Simulation summary

amorphous InGaZnO4, In atom (with a share of the trapped electrons; neighbours O at 2.14, 2.25, 2.26, 2.29 and 2.46 Å; nearest metal Zn at 2.69 Å; 1.94 Å from the defect) at an O vacancy (charge 0; the missing O was bonded to 1 In and 3 Zn; nearest metals Zn at 1.6 Å, Zn at 1.8 Å, In at 1.9 Å, Zn at 2.5 Å and Ga at 3.3 Å); HSE06 on r²SCAN geometries (remark: such values missed their lab check, which had only other elements; a learned potential made the glass); indium-115 quadrupolar coupling C_Q -240 MHz; electric-field-gradient (EFG) asymmetry η 0.60
clean (0001)-oriented α-Al2O3 surface, I atom (bonded to Si) of intact adsorbed SiH2I2, adsorbed at an areal density of 0.73/nm²; r²SCAN+rVV10 (remark: at best metastable, as a reacted form is lower); r(I-Si) 2.48 Å; height h above the top non-H atom of the adsorbate-free slab 3.4 Å
gaseous AlMe(NMe2), name: (dimethylamido)(methyl)aluminium; binary-encounter-Bethe (BEB) theory on Hartree-Fock orbitals with an ωB97M-V threshold (remark: not checked against measurements); total ionization cross section at an incident electron energy of 8 eV 0.244 Å²; total ionization cross section at an incident electron energy of 10 eV 0.807 Å²; total ionization cross section at an incident electron energy of 12 eV 1.52 Å²; total ionization cross section at an incident electron energy of 15 eV 2.87 Å²; total ionization cross section at an incident electron energy of 20 eV 6.01 Å²; total ionization cross section at an incident electron energy of 30 eV 10.3 Å²
Si(100)-(2×1):H with one H bonded to each Si of every dimer, band of the antisymmetric C-H stretch of CH3 bonded to O (the lower in wavenumber of 2 such; 2 modes per cell) at the reacting site after the step Si-H* + Si(nPr)(OMe)3 → Si-Si(nPr)(OMe)2* + MeOH, A_cell = 1.2 nm²; rev-vdW-DF2 (remark: the product may have lower forms); intensity-weighted ⟨ν̃_harm⟩ 2958 cm-1
gas-phase ligand exchange Rh(Me-amd)(CO)2 + BH3 → RhH(CO)2 + BH2N(C(CH3)(NCH3))(CH3), Me-amd: N,N'-dimethylacetamidinate; PW6B95-D3(BJ)//ωB97X-D3(BJ) (remark: not checked against measurements); singlet TS enthalpy at 298 K with respect to the isolated reactants (step 2 of 2) -114.9 kJ mol⁻¹
AlN(10-10) surface with each top-layer Al capped by one NH2 and each top-layer N by one H, band of the rock of CH3 bonded to N (the highest in wavenumber of 3 such; 3 modes per cell) at the reacting site after the step N-H* + Hf(NMe2)4 → N-Hf(NMe2)3* + HNMe2, A_cell = 0.9 nm²; rev-vdW-DF2 (remark: the product may have lower forms); intensity-weighted ⟨ν̃_harm⟩ 1221 cm-1
NiAl in Pm-3m, free-standing 1.29 nm thick (100) film, 9 atomic layers, both faces Al-terminated, with 6.1 O atoms/nm² adsorbed in an ordered layer on the top face; r²SCAN; optimized spacing between layers 1 and 2, counted from the top surface 1.437 Å; optimized spacing between layers 2 and 3, counted from the top surface 1.437 Å; optimized spacing between layers 3 and 4, counted from the top surface 1.424 Å
gaseous HNCO, name: isocyanic acid; ωB97X-D3(BJ); harmonic wavenumber of normal mode 1 of 6 in order of increasing frequency 569 cm-1; harmonic wavenumber of normal mode 2 of 6 in order of increasing frequency 652 cm-1; harmonic wavenumber of normal mode 3 of 6 in order of increasing frequency 797 cm-1; harmonic wavenumber of normal mode 4 of 6 in order of increasing frequency 1356 cm-1; harmonic wavenumber of normal mode 5 of 6 in order of increasing frequency 2352 cm-1; harmonic wavenumber of normal mode 6 of 6 in order of increasing frequency 3714 cm-1
titanium disilicide in Fddd, V_Si–H complex; RPBE on rescaled r²SCAN geometries (remark: not checked against measurements); log₁₀(N_vac/N_host) for a trapped H fraction of 0.5 at T = 100 °C -10.3; log₁₀(N_vac/N_host) for a trapped H fraction of 0.5 at T = 400 °C -5.8; log₁₀(N_vac/N_host) for a trapped H fraction of 0.5 at T = 800 °C -3.7
H-terminated Ge(100)-(2×1), one H per surface dimer atom, PCl3 adsorbed, slab cell with a surface area of 1.28 nm²; HSE06-D3(BJ)//r²SCAN+rVV10 (remark: not checked against measurements); molecular adsorption energy (negative if bound) -0.47 eV
Pca21-phase HfO2 with Mo on 6.25% and vacancies on 3.12% of the cation sites, the vacancies compensating the dopant charge, 0 GPa, one Hf29Mo2O64 quasirandom supercell, spatially uniform +P to −P switching, cross-plane oxygen motion through Pbcm; r²SCAN+rVV10; transition-state volume per cation 32.25 Å^3; computed energy band gap (at the transition state) 1.94 eV
Pd2Al3 in P-3m1, off-center O on Pd's site; LAK + defect scattering theory (remark: not checked against measurements); direction-averaged residual resistivity per atomic percent in the dilute limit 21.6 μΩ cm per at.%
SiO2/Si3N4 interface model 2, mean line of the regular Si atoms inside the amorphous Si3N4 in a stack; r²SCAN ΔSCF on HSE06 geometries (remark: one small model of the interface); Si 2p BE vs. amorphous Si3N4 VBM (calibrated to one measured line) 101.05 eV
4H-silicon carbide, substitutional gadolinium on the silicon site (Gd_Si), 4H polytype, quasicubic silicon site, -1 charge state, defect density 1 × 10²⁰ cm⁻³, without phonon-electron scattering, orientational average; PBEsol (partly with r²SCAN force constants) + T-matrix and Boltzmann transport (remark: the same calculation in r2SCAN missed its lab check on dopants that give free carriers; the defect's scattering is probably a little low; from a small supercell, whose images affect the defect strongly); κ_L (300 K, defect IFC perturbation only) 180 W/m·K
reaction [Pb(H2O)6]²⁺ + C2H3O2⁻ ⇌ [Pb(C2H3O2)(H2O)3]⁺ + 3 H2O in aqueous solution, ligand, in any protonation state: acetate; ωB97M-V/SMD//B3LYP-D4 with no outer waters (remark: this method missed its lab check; the method's mean absolute error on like measurements is 8.1 log units); binding constant expressed as log10 K at 25 °C 9.8; standard Gibbs free energy change for the reaction at 25 °C -55.7 kJ mol⁻¹
F/V_C-graphene (one F atom, single vacancy, free-standing sheet); HSE06-D3(BJ) on r²SCAN+rVV10 geometries (remark: r2SCAN+rVV10 missed the one such barrier measured; partly strain, at r2SCAN+rVV10's lattice constant); E(TS) − E(sheet) − E(free atom) for passage through the sheet -1.59 eV; energy relative to ½ F2 (at the transition state for passing through) -0.83 eV